Simulation summary

Calculations on H_i in a-In-Mg-O (In:Mg = 5:1) (Fermi energy at EC, chemical potential set by ½H₂) with HSE06 (relaxed in HSE06) (remark: a learned potential made the glass; not checked against measurements; some of its traps are shallow in r2SCAN, and may ionise in a larger cell) yield a standard deviation of the site-dependent formation energy for the charge state q = -1 of 0.37 eV.

With r2SCAN meta-GGA, we obtain for V_O in a-InGaZnO₄ (cooling rate 3 K/ps) (Fermi energy at EC, chemical potential set by ½O₂) (remark: a learned potential made the glass; not checked against measurements) a standard deviation of the site-dependent formation energy for the charge state q = +2 of 0.70 eV.

With DD-PBE0, we obtain for an H-occupied O vacancy in amorphous Ga-Sn oxide with Ga:Sn = 1:1 (EF = CBM, chemical-potential references ½O₂, ½H₂) (remark: a learned potential made the glass; not checked against measurements; some of its traps are shallow in r2SCAN, and may ionise in a larger cell; at some sites another trap is over 1 eV lower) a standard deviation of the site-dependent formation energy for the charge state q = -1 of 0.69 eV.

Calculations on oxygen vacancy in amorphous In–Sn–Zn–O (In:Sn:Zn = 3:1:2) (Fermi energy at EC, chemical potential set by ½O₂) with r2SCAN meta-GGA (remark: a learned potential made the glass; not checked against measurements) yield a standard deviation of the site-dependent formation energy for the charge state q = +2 of 0.49 eV.